Computed values

r2SCAN+rVV10 with HSE06 band edges gives Pb2ZrTiO6(110) [perovskite (100)] on a NiO(100) substrate (remark: this method missed its lab check) a conduction offset (film less substrate) of -1.84 eV.
r2SCAN+rVV10 with HSE06 band edges gives Bi2SiO5(110) on a GdScO3(100) substrate (remark: 4f levels left out; this method missed its lab check) a conduction offset (film less substrate) of -2.33 eV.
r2SCAN+rVV10 with HSE06 band edges predicts that XeF3(10-1) on a Sb2TeSe2(0001) substrate (remark: this method missed its lab check) has a conduction offset (film less substrate) of 0.37 eV.
r2SCAN+rVV10 with HSE06 band edges predicts that I4mm Pb2ZrTiO6(110) [perovskite (100)] on F-43m GaAs(100) (remark: this method missed its lab check) has a conduction offset (film less substrate) of -0.04 eV.
r2SCAN+rVV10 with HSE06 band edges predicts that R3c BiAlO3(11-20) on P-4m2 Ga2AsP(112) [zincblende (110)] (remark: this method missed its lab check) has a conduction offset (film less substrate) of -0.56 eV.
r2SCAN+rVV10 with HSE06 band edges gives Bi4Si3O12(110) on a CuBS2(101) substrate (remark: this method missed its lab check) a conduction offset (film less substrate) of 0.33 eV.
r2SCAN+rVV10 with HSE06 band edges predicts that PbS(110) on a RbErO2(10-14) substrate (remark: 4f levels left out; this method missed its lab check) has a conduction offset (film less substrate) of -2.86 eV.
r2SCAN+rVV10 with HSE06 band edges predicts that R-3c LaAlO3(11-20) on Fm-3m PbSe(110) (remark: this method missed its lab check) has a conduction offset (film less substrate) of 2.43 eV.